At the r2SCAN+D3(BJ)-ATM+SOC level, a (110)-oriented surface of CaYIr (F$\bar{4}$3m, No. 216) (21.4 Å film) shows a workfunction of 3.04 eV.